Calculated properties

- luzonite Ga3AlAs4 (space group P-43m), interstitial P, an ordered alloy: DD-RSH-CAM shortest P–Ga separation, defect charge +1 2.25 angstrom, shortest P–As separation, defect charge 0 2.26 angstrom, shortest P–Ga separation, defect charge -1 2.25 angstrom